{"formula": "Sr₃HfMn₂O₉", "sg": "P4mm, No. 99", "case": "biaxial ε∥ = -1.5%, (001) plane", "xc": "r2SCAN+rVV10", "density of states within about 0.4 eV of the Fermi level [states/eV per atom]": 0.239, "largest spin moment on one atom [μB]": 2.753}
{"formula": "La₃YFe₄O₁₂", "sg": "Im3̄m, No. 229", "xc": "LDA", "density of states within about 0.4 eV of the Fermi level [states/eV per atom]": 0.518, "spin polarisation near the Fermi level [%]": -67.28, "largest spin moment on one atom [μB]": 2.212}